Computed values

When unstrained LiNbO3 (R3c) is measured, the smallest direct gap is 3.8 eV (single crystal, optical absorption). AM05 predicts that ferroelectric LiNbO3 in R3c (-1% uniaxial strain along [1-100]) has a calculated minimum vertical band gap of 3.502 eV.
DFT (PBE) gives Zr2TaNb2N5 in Imm2 (+2% uniaxial strain along [100]) a DOS near E_F (about ±0.2 eV) of 0.394 states/eV per atom and a longitudinal stress in uniaxial tension (+) or compression (−) of 6.143 GPa.
PBE+U gives LiRu4Co3O12 in Im-3 an atomic volume of 10 Å³ per atom.
DFT (PBE) gives Fe4Ni in R-3m a DOS near E_F (about ±0.2 eV) of 1.033 states/eV per atom, a spin polarization near the Fermi level of -64.82 % and a highest spin magnetic moment among all atomic sites of 2.631 μB.